adsorption structure of SiH$_2$I$_2$ on bare, non-hydroxylated β-Ga$_2$O$_3$(010) (coverage 0.73 per nm², intact) was studied in r2SCAN+rVV10 (remark: partly dissociated, with a bond stretched by over 18%; the surface is metastable, as it has a lower form; at best metastable, as a reacted form is lower in r2SCAN+rVV10), where its shortest bond from adsorbate I to surface Ga equals 2.59 Å, its shortest bond from adsorbate Si to surface O equals 1.65 Å, its largest change in I-Si bond length on adsorption equals 0.541 Å and its largest change in Si-H bond length on adsorption equals -0.017 Å.